With PBEsol, we obtain for the (0001) surface of AuAg3 (P63/mmc) (4.7 Å film) (remark: doubtful) a density of states N(E) averaged over approximately E_F ± 0.2 eV of 0.273 states/eV per atom.
Calculations on the BaCo2As2(101) surface (I4/mmm) (7.3 Å thick) with PBE yield a density of states N(E) averaged over approximately E_F ± 0.2 eV of 0.604 states/eV per atom.
With rVV10, we obtain for a two-dimensional (2D) nanosheet of ordered Ta0.75Nb0.25S2 (P-3m1) (N = 2 layers) (remark: doubtful) a density of states N(E) averaged over approximately E_F ± 0.2 eV of 0.522 states/eV per atom.
With PBEsol, we obtain for AuGaTe2 (R3m) a density of states N(E) averaged over approximately E_F ± 0.2 eV of 0.266 states/eV per atom and a mean carrier speed at the Fermi energy of 4.420 10⁵ m/s.
With LDA, we obtain for the (001) surface of rock-salt HfN (Fm-3m) (9.0 Å film) a density of states N(E) averaged over approximately E_F ± 0.2 eV of 0.432 states/eV per atom.
With WC, we obtain for the D023-ZrGa3(100) surface (8.0 Å thick) a density of states N(E) averaged over approximately E_F ± 0.2 eV of 0.353 states/eV per atom.
With r²SCAN+rVV10, we obtain for a two-dimensional (2D) nanosheet of Ti2CTe2 (I4/mmm) (thickness 1 layer) a density of states N(E) averaged over approximately E_F ± 0.2 eV of 0.833 states/eV per atom.
Calculations on rock-salt ThN (Fm-3m) with r2SCAN yield a density of states N(E) averaged over approximately E_F ± 0.2 eV of 0.470 states/eV per atom and a mean carrier speed at the Fermi energy of 7.360 10⁵ m/s.
With LDA, we obtain for B11 TiAg a density of states N(E) averaged over approximately E_F ± 0.2 eV of 0.501 states/eV per atom.
Calculations on a (001) film of NiCu4 (about 11 Å thick ({311} on the underlying cubic axes), with Ag for the outermost Cu) with WC yield a density of states N(E) averaged over approximately E_F ± 0.2 eV of 0.490 states/eV per atom.
Calculations on CdZnSb4 (F222) with LDA (remark: doubtful) yield a density of states N(E) averaged over approximately E_F ± 0.2 eV of 0.053 states/eV per atom.
With PW91, we obtain for ordered Zr0.5Ti0.5Si (Pmn21) a density of states N(E) averaged over approximately E_F ± 0.2 eV of 0.299 states/eV per atom.
Calculations on TiMoSi4 (F222) with PBEsol yield a density of states N(E) averaged over approximately E_F ± 0.2 eV of 0.363 states/eV per atom.
Calculations on the ordered Hf0.5Zr0.5N(11-20) surface (P-6m2) (4.8 Å thick) with PBE yield a density of states N(E) averaged over approximately E_F ± 0.2 eV of 0.652 states/eV per atom.
With LDA, we obtain for the CoSn2(101) surface (I4/mcm) (8.2 Å thick) a density of states N(E) averaged over approximately E_F ± 0.2 eV of 0.695 states/eV per atom.
With LDA, we obtain for the (110) surface of B2 AlRu (Pm-3m) (8.4 Å film) a density of states N(E) averaged over approximately E_F ± 0.2 eV of 0.875 states/eV per atom.
Calculations on the Pt2Ge3(001) surface (Pnma) (9.3 Å thick) with optB88-vdW yield a density of states N(E) averaged over approximately E_F ± 0.2 eV of 0.338 states/eV per atom.
Calculations on a (111) film of Au (about 12 Å thick) with LDA yield a density of states N(E) averaged over approximately E_F ± 0.2 eV of 0.305 states/eV per atom.
With RPBE, we obtain for the zinc-blende GaBi(110) surface (F-43m) (13.4 Å thick) (remark: doubtful) a density of states N(E) averaged over approximately E_F ± 0.2 eV of 0.045 states/eV per atom.
With vdW-DF-cx, we obtain for a (100) surface slab of TiCu (ca. 8 Å thick, outermost copper exchanged for aluminum) a density of states N(E) averaged over approximately E_F ± 0.2 eV of 0.900 states/eV per atom.
With PBE, we obtain for the Sc2PtZn(110) surface (Fm-3m) (9.3 Å thick) a density of states N(E) averaged over approximately E_F ± 0.2 eV of 0.765 states/eV per atom.
With PBEsol, we obtain for a (001) surface slab of In (ca. 13 Å thick, outermost indium exchanged for tin) a density of states N(E) averaged over approximately E_F ± 0.2 eV of 0.355 states/eV per atom.
With PBEsol, we obtain for the PdPtSbSn(11-20) surface (P3m1) (4.1 Å thick) a density of states N(E) averaged over approximately E_F ± 0.2 eV of 0.301 states/eV per atom.
Calculations on the Ni2Cu5(100) surface (C2/m) (4.0 Å thick) with PBE (remark: doubtful) yield a density of states N(E) averaged over approximately E_F ± 0.2 eV of 0.942 states/eV per atom.